Simulation summary

Task: estimate the HSE06 hybrid DFT result for C on O's site next to Y on Hf's site in monoclinic HfO2 in P21/c (charge 0, spin 1/2, on the O site with 3 Hf at a mean 2.08 Å, about C1 symmetry, nucleus: O with 3 Hf at 2.04 to 2.13 Å, 2.71 Å from the atom with the most spin) (remark: the sign means little, as η is near 1).
Answer: e²qQ/h for ¹⁷O -0.78 MHz and η<sub>EFG</sub> 0.96